the study of a defect (r2SCAN, against HSE06's band edges) gives the point defect Pt_Ti in SnTiO4 [#65] a defect formation energy at mid-gap under the most favorable growth conditions of 0.53 eV.
the study of a defect (r2SCAN, against HSE06's band edges) gives Ga on Zn's site in MgZn3O4 [Cm] a defect formation energy at mid-gap under the most favorable growth conditions of -1.16 eV.
the study of a defect (r2SCAN, against HSE06's band edges) predicts that Sn on P's site in InAl3P4 [P-43m] has a defect formation energy at mid-gap under the most favorable growth conditions of 2.27 eV.
the study of a defect (r2SCAN, against HSE06's band edges) predicts that the point defect N_i in Si2BAs [#122] has a defect formation energy at mid-gap under the most favorable growth conditions of 3.87 eV and a formation energy of the interstitial with the Fermi level at midgap, referenced to the pure element of 1.32 eV.
the study of a defect (r2SCAN+rVV10, against HSE06's band edges) predicts that the point defect Mg_i in CdI2-type SiS2 [#164] has a defect formation energy at mid-gap under the most favorable growth conditions of 0.15 eV and a formation energy of the interstitial with the Fermi level at midgap, referenced to the pure element of -2.58 eV.
the study of a defect (r2SCAN, against HSE06's band edges) predicts that P on Mo's site in CaMo2O7 [P21] has a defect formation energy at mid-gap under the most favorable growth conditions of 0.51 eV.
the study of a defect (r2SCAN, against HSE06's band edges, with one trapped carrier's self-interaction removed) gives Cs on Sr's site in Sr2HfO4 [P42/ncm] a defect formation energy at mid-gap under the most favorable growth conditions of 0.30 eV and a defect formation energy at mid-gap on the lowest-energy site under the most favorable growth conditions of 0.30 eV.
the study of a defect (r2SCAN, against HSE06's band edges) gives the point defect Li_i in Ge3Si [#115] a defect formation energy at mid-gap under the most favorable growth conditions of 0.66 eV and a formation energy of the interstitial with the Fermi level at midgap, referenced to the pure element of 0.06 eV.
the study of a defect (r2SCAN, against HSE06's band edges) predicts that Ge on N's site in beta-Si3N4 [P63/m] has a defect formation energy at mid-gap under the most favorable growth conditions of 5.56 eV.
the study of a defect (r2SCAN, against HSE06's band edges, with one trapped carrier's self-interaction removed) gives P on S's site in AgZn3GaS5 [P1] a defect formation energy at mid-gap under the most favorable growth conditions of 0.77 eV.
the study of a defect (r2SCAN, against HSE06's band edges) predicts that interstitial Ni in Bi12SnO20 [I23] has a defect formation energy at mid-gap under the most favorable growth conditions of 1.14 eV and a formation energy of the interstitial with the Fermi level at midgap, referenced to the pure element of 0.95 eV.
the study of a defect (r2SCAN+rVV10, against HSE06's band edges, with one trapped carrier's self-interaction removed) predicts that the point defect As_O in Sr5Sb2O2 [#46] has a defect formation energy at mid-gap under the most favorable growth conditions of 0.58 eV and a defect formation energy at mid-gap on the lowest-energy site under the most favorable growth conditions of 0.58 eV.
the study of a defect (r2SCAN, against HSE06's band edges) predicts that the point defect C_i in Hf2ON2 [#1] has a defect formation energy at mid-gap under the most favorable growth conditions of 2.50 eV and a formation energy of the interstitial with the Fermi level at midgap, referenced to the pure element of 2.50 eV.
the study of a defect (r2SCAN+rVV10, against HSE06's band edges) predicts that the point defect H_i in SnMgCu2Te4 [#121] has a defect formation energy at mid-gap under the most favorable growth conditions of 1.75 eV.
the study of a defect (r2SCAN+rVV10, against HSE06's band edges) predicts that the point defect Si_i in Sb8Se9S3 [#2] has a defect formation energy at mid-gap under the most favorable growth conditions of 1.07 eV and a formation energy of the interstitial with the Fermi level at midgap, referenced to the pure element of -0.13 eV.
the study of a defect (r2SCAN, against HSE06's band edges) predicts that the point defect Zn_Ga in Ga3InN4 [#8] has a defect formation energy at mid-gap under the most favorable growth conditions of 0.85 eV.